* CsTlSnSe2 [C2/m]: r²SCAN+SOC valence-band spin splitting 0.00 meV, spin-splitting coefficient αVB 0.00 eV Å, conduction-band spin splitting 0.00 meV, conduction band spin splitting parameter αc 0.00 eV Å
* C5H5NS [P2_1/c]: r²SCAN+SOC valence-band spin splitting 0.00 meV, spin-splitting coefficient αVB 0.00 eV Å, conduction-band spin splitting 0.00 meV, conduction band spin splitting parameter αc 0.00 eV Å
* AgAsO3 [C2/c]: r²SCAN+SOC valence-band spin splitting 0.00 meV, spin-splitting coefficient αVB 0.00 eV Å, conduction-band spin splitting 0.00 meV, conduction band spin splitting parameter αc 0.00 eV Å
* C4H11AuBIN2 [P-1]: r²SCAN+SOC valence-band spin splitting 0.00 meV, spin-splitting coefficient αVB 0.00 eV Å, conduction-band spin splitting 0.00 meV, conduction band spin splitting parameter αc 0.00 eV Å
* ScTaRh2Bi2 [Pmn2_1]: r²SCAN+SOC valence-band spin splitting 14 meV, spin-splitting coefficient αVB 0.42 eV Å, conduction-band spin splitting 110 meV, conduction band spin splitting parameter αc 0.67 eV Å
* Sr6La2Al5Ta3O24 [R-3m]: r²SCAN+SOC valence-band spin splitting 0.00 meV, spin-splitting coefficient αVB 0.00 eV Å, conduction-band spin splitting 0.00 meV, conduction band spin splitting parameter αc 0.00 eV Å
* Cd4SF6 [P42/nmc]: r²SCAN+SOC valence-band spin splitting 0.00 meV, spin-splitting coefficient αVB 0.00 eV Å, conduction-band spin splitting 0.00 meV, conduction band spin splitting parameter αc 0.00 eV Å
* CsCdHSe2 [Cmme]: r²SCAN+SOC valence-band spin splitting 0.00 meV, spin-splitting coefficient αVB 0.00 eV Å, conduction-band spin splitting 0.00 meV, conduction band spin splitting parameter αc 0.00 eV Å